Simulation summary

formula	space group	system	theory	remark	result
indium gallium zinc oxide	P2/m, monoclinic	Si–vacancy complex (SiGa–VO), ordered cation arrangement, at the O site with 2 Ga and 2 Zn nearest neighbours, mean distance 1.99 Å, net magnetization 1 μB in charge state +2 and 0 μB in charge state +1, metastable structure in charge state +2	DD-r²SCAN	one charge is never the lowest (negative U); the pair isn't bound at some charges; such barriers missed their lab check, and real ones can be far lower	activation barrier for capture of an electron at charge +2, Marcus model 0.03 eV; E_b,p (classical, CC diagram, q = +1 before capture) 0.21 eV; ΔE_b for h⁺ capture (Marcus), initial charge state +1 0.20 eV
gaseous SiCl3(NHMe)	-	name: trichloro(methylamino)silane	ωB97X-D3(BJ)	-	Hirshfeld partial charge on silicon 0.38 e; min. signed Hirshfeld charge on one Cl atom -0.12 e; highest Hirshfeld charge on any Cl atom -0.10 e; Hirshfeld charge on the methylamido ligand -0.06 e